Experiment gives N3H13S2O8 (C2/c) a refractive index of 1.526 (letovicite, single crystal, at 589 nm, single listed index). We ran r2SCAN+rVV10 shifted to the HSE06 gap on N₃H₁₃S₂O₈ (No. 15) and found that its n (λ = 589 nm, E at 24° to a) is 1.54, its refractive index at 589 nm at 14° to the c axis is 1.56 and its refractive index n along [010] at λ = 589 nm is 1.57.
When MnSbSe₄ (No. 10) is calculated with r2SCAN+rVV10, the mean Bader charge on manganese atoms is 1.15 e, the mean Bader charge on antimony atoms is 1.14 e and the mean Bader charge on selenium atoms is -0.57 e.
We ran r2SCAN with spin–orbit coupling on Na₂Tl₃InBr₆ (No. 12) and found that its spin splitting ΔEVB is 0.00 meV, its valence-band spin-splitting coefficient α is 0.00 eV Å, its conduction band spin-splitting energy is 0.00 meV and its spin-splitting coefficient α for conduction electrons is 0.00 eV Å.
We ran r2SCAN+rVV10 on CsTlCaCl6 (P312) and found that its cesium 5p occupation number per atom is 6.0, its mean energy of the filled cesium 5p states measured from the valence band edge is -5.49 eV, its thallium 6s occupation number per atom is 1.0, its mean energy of the filled thallium 6s states measured from the valence band edge is -5.23 eV, its thallium 6p occupation number per atom is 1.3 and its chlorine 3p occupation number per atom is 5.6.
We ran r2SCAN+rVV10 on C₁₆H₁₆BeN₂O₃ (No. 2) and found that its effective mass of holes at 3° to the b-axis is 4.4 mₑ and its hole mass mh at 20 degrees from [111] is 25 mₑ.
We ran DFT-r2SCAN on strontium ye'elimite (Sr₄Al₆O₁₂(SO₄)) (No. 217) and found that its non-SOC r2SCAN band gap is 5.06 eV.
When K₅IrO₆ (No. 12) is calculated with DFT-r2SCAN, the net spin moment is 0.00 Bohr magnetons per atom.
When CaNi(SO₄)₂ (No. 12) is calculated with r2SCAN+U, the MFA critical temperature Tc is 8.9 K, the Curie–Weiss θ is -9.5 K, the width of the magnon spectrum is 2.4 meV and the max. magnon speed is 1.8 km s⁻¹.
When V₂Au₃Sb₄ (No. 194) is calculated with DFT-r2SCAN, the mean V Bader volume is 11.6 Å3, the mean Au Bader volume is 21.5 Å3 and the mean Sb Bader volume is 25.8 Å3.
We ran r2SCAN+U on AlVO₃ (No. 2) and found that its aluminum 3p occupation number per atom is 0.6, its mean energy of the filled aluminum 3p states measured from the valence band edge is -5.63 eV, its vanadium 3d occupation number per atom is 3.1, its mean energy of the filled vanadium 3d states measured from the valence band edge is -2.25 eV, its oxygen 2p occupation number per atom is 5.1 and its mean energy of the filled oxygen 2p states measured from the valence band edge is -4.39 eV.
When Mg₂SnGeN₄ (No. 31) is calculated with DFT-r2SCAN, the ratio of bulk to shear moduli (K/G) is 1.90, the speed of longitudinal sound waves is 7.22 km s⁻¹, the transverse sound velocity is 4.01 km s⁻¹, the average speed of sound is 4.47 km s⁻¹, the Debye temperature is 570 K and the theoretical minimum κL is 1.6 W/(m K).
We ran DFT-r2SCAN on V3MnFe2 (P4/mmm) and found that its absorption cross section per unit volume of a small sphere in water from 400 to 700 nm is 11 μm²/μm³ and its absorption cross section per unit volume of a small sphere in water from 700 to 1350 nm is 6.4 μm²/μm³.
When Ba₄MgIn₃ (No. 123) is calculated with DFT-r2SCAN, the barium 5p occupation number per atom is 6.0, the occupied Ba 5p band centre relative to EF is -14.06 eV, the indium 5s occupation number per atom is 1.7, the occupied In 5s band centre relative to EF is -4.92 eV, the indium 5p occupation number per atom is 2.8 and the occupied In 5p band centre relative to EF is -0.90 eV.
We ran r2SCAN+rVV10 on C₁₀H₈BrN₃O₂ (No. 2) and found that its electron effective mass is 8.90 mₑ.
When TiNbAlC (P-3m1) is calculated with DFT-r2SCAN, the imaginary part of the dielectric constant due to interband transitions at 0.5 eV is 42, the imaginary part of the dielectric constant due to interband transitions at 0.75 eV is 37, the imaginary part of the dielectric constant due to interband transitions at 1 eV is 34, the imaginary part of the dielectric constant due to interband transitions at 1.25 eV is 30, the imaginary part of the dielectric constant due to interband transitions at 1.5 eV is 23 and the imaginary part of the dielectric constant due to interband transitions at 2 eV is 16.
When Ta₄Rh₃Pd₉ (No. 187) is calculated with DFT-r2SCAN, the CIE L* is 82, the color coordinate a* is -1, the CIELAB b* is -1 and the CIELAB chroma is 2.
We ran DFT-HSE06 on CsRb2MgCl5 (Immm) and found that its computed electronic band gap is 6.09 eV.
We ran r2SCAN with spin–orbit coupling on TlCd₂PaO₆ (No. 146) and found that its spin splitting ΔEVB is 47 meV, its valence-band spin-splitting coefficient α is 0.29 eV Å and its conduction band spin-splitting energy is 0.00 meV.
We ran DFT-r2SCAN on NiAuSn₂ (No. 164) and found that its computed electronic band gap is 0.00 eV.
When SrVF₅ (No. 15) is calculated with r2SCAN+U, the shortest V–F bond length is 1.89 Å and the shortest Sr–F bond length is 2.38 Å.
When Zr₆MnRu₅ (No. 71) is calculated with DFT-r2SCAN, the imaginary part of the dielectric constant due to interband transitions at 0.5 eV is 22, the imaginary part of the dielectric constant due to interband transitions at 0.75 eV is 15, the imaginary part of the dielectric constant due to interband transitions at 1 eV is 20, the imaginary part of the dielectric constant due to interband transitions at 1.25 eV is 22, the imaginary part of the dielectric constant due to interband transitions at 1.5 eV is 23 and the imaginary part of the dielectric constant due to interband transitions at 2 eV is 27.
When WO₂F (No. 7) is calculated with r2SCAN+U, the energy offset ΔE to the next same-spin valence band is 0.00 eV.
We ran DFT-r2SCAN on MgZr₄Rh (No. 123) and found that its plasma energy is 3.50 eV, its RMS Fermi velocity is 3.82 ×10⁵ m/s, its ρλ is 17.0 ×10⁻¹⁶ Ω m², its minimum plasma frequency is 2.30 eV, its maximum plasma energy ħω_p is 3.97 eV and its ρλ along the most favorable axis is 13.0 ×10⁻¹⁶ Ω m².
When MnWO₄ (manganese(II) tungstate) (No. 119) is calculated with r2SCAN+U, the mean Mn Bader volume is 12.0 Å3, the mean W Bader volume is 8.5 Å3 and the mean O Bader volume is 14.9 Å3.